Calculated properties

crystal	symmetry	system	theory	result	observed
Na4Be4AsP3	P-6m2	temperature: 300	r2SCAN	lattice thermal conductivity along the most conductive direction at 300 K (BTE, r2SCAN) 15.21 W/mK; κL (avg., isotopically pure, 300 K, r2SCAN-BTE) 10.73 W/mK; Γ_4ph/Γ_total of heat-carrying phonons at 300 K (r2SCAN, BTE) 22 %; mean free path above which phonons carry half of the heat at 300 K (Boltzmann transport, r²SCAN) 17.0 nm	-
NiHg	Pm-3m	compare: mixture	PBEsol against the same mixture	ΔE vs. competing-phase mixture (PBEsol) 140 meV per atom	-
FeNi2P2	P3m1	-	r2SCAN	formation enthalpy -0.24 eV atom⁻¹	-
PbS	Immm	-	r2SCAN	highest hole effective mass in any crystal direction 0.74 m_0; VB1–VB2 splitting at the VBM 0.27 eV; smallest splitting between the lowest and next conduction bands near the conduction band minimum 0.27 eV; minimum energy spacing between the highest and second-highest valence bands near the band edge 0.11 eV; abs(Ec↑ − Ec↓) 0.00 eV; energy separation between the VBM and the opposite-spin valence band edge 0.00 eV	PbS (Fm-3m): hole mass 0.1 m_e (approximate)
BeHCl	I212121	-	r2SCAN	volume per atom 15.1 Å³/atom	-
Ruddlesden–Popper Ba3Zr2O7	-	-	r2SCAN	net magnetic moment μ 0.00 μ_B/atom	-
KBi	Pmma	-	r2SCAN+rVV10	net magnetic moment μ 0.00 μ_B/atom	-
La2MgO4	P42/ncm	-	DD-r2SCANH with spin-orbit coupling	theoretical band gap Eg 5.41 eV	-